Computed values

| formula | case | theory | remark | ⁷³Ge quadrupolar coupling constant [MHz] |
|---|---|---|---|---|
| rutile GeO$_{2}$ | N$_{\mathrm{O}}$-Al$_{\mathrm{Ge}}$ complex, charge +1, spin 1/2, about C1 symmetry, nucleus: Ge with 5 O at 1.84 to 1.92 Å and 1 N at 1.94 Å, 1.94 Å from the atom with the most spin | PBEsol on HSE06 geometries | this charge is never the stable one; the sign means little, as η is near 1 | -23.3 |